Simulation summary

PBE predicts that a (100) film of Fe2Ni3 (about 7 Å thick ({211} on the underlying cubic axes), with Pt for the outermost Ni) has a net spin moment of 1.50 μB/atom.
PBE+rVV10L gives As1 Fe2 I1 (P4mm, No. 99) a net spin moment of 1.15 μB/atom.